First-principles data

We ran r2SCAN+rVV10 on a trigonal MgCl<sub>2</sub>(0001)/rhombohedral YOF(0001) stack and found that its ideal work of separation is 0.326 J m⁻², its minimum distance across the interface d<sub>min</sub> is 3.19 angstrom and its interface dipole Δ is -0.418 eV. We ran r2SCAN+rVV10 with HSE06 band edges on hexagonal AuSn(10-11) on cubic NaBr(100) (remark: this method failed a lab check: a barrier's change between two metals on one substrate) and found that its electron injection barrier is 2.31 eV and its hole injection barrier is 3.03 eV. When Hf<sub>6</sub>NiAlSb (P-6, No. 174) is calculated with DFT (r2SCAN), the G is 80 GPa and the modulus of elasticity in tension is 200 GPa. When a cubic Fe(110)/cubic AlSb(110) stack is calculated with r2SCAN+rVV10, the minimum distance across the interface d<sub>min</sub> is 2.41 angstrom and the interface dipole Δ is 0.527 eV. When a cubic Ta(100)/cubic MgO(100) stack is calculated with r2SCAN+rVV10, the minimum distance across the interface d<sub>min</sub> is 2.44 angstrom and the interface dipole Δ is 2.42 eV. We ran DFT (r2SCAN) on Ca<sub>3</sub>MgHf<sub>3</sub>ZrO<sub>12</sub> (R3, No. 146) and found that its theoretical density is 6.15 g/cm^3, its E<sub>hull</sub> (compound itself excluded from the hull) is 51 meV/atom and its E<sub>coh</sub> is 6.89 eV atom⁻¹. When hexagonal NbN(10-12) on orthorhombic SrSnO<sub>3</sub>(010), coincidence cell 2 is calculated with r2SCAN+rVV10 with HSE06 band edges (remark: this method failed a lab check: a barrier's change between two metals on one substrate), the electron injection barrier is -0.184 eV and the hole injection barrier is 3.76 eV. We ran r2SCAN+rVV10 with HSE06 band edges on F-43m CdS(100) on I-4 ZnIn2Se4(100) and found that its valence band discontinuity ΔE<sub>v</sub> (positive if higher in the film) is -0.512 eV and its conduction band discontinuity ΔE<sub>c</sub> (positive if higher in the film) is -0.218 eV. We ran r2SCAN+rVV10 on a cubic LiCl(100)/monoclinic BiVO<sub>4</sub>(010) stack and found that its ideal work of separation is 0.693 J m⁻², its minimum distance across the interface d<sub>min</sub> is 2.02 angstrom and its interface dipole Δ is -0.115 eV. We ran r2SCAN+rVV10 on a rhombohedral PdCoO<sub>2</sub>(0001)/cubic AlSb(111)A stack, coincidence cell 3 (remark: this method failed a lab check: work of separation) and found that its ideal work of separation is 3.58 J m⁻². We ran r2SCAN+rVV10 on a cubic Ni(100)/tetragonal ZrO<sub>2</sub>(100) stack, coincidence cell 3 (remark: this method failed a lab check: work of separation) and found that its ideal work of separation is 1.72 J m⁻². When a TiO<sub>2</sub>(101) [I4<sub>1</sub>/amd]/cubic ZnS(110) stack is calculated with r2SCAN+rVV10, the ideal work of separation is 0.969 J m⁻², the minimum distance across the interface d<sub>min</sub> is 2.01 angstrom and the interface dipole Δ is -0.279 eV.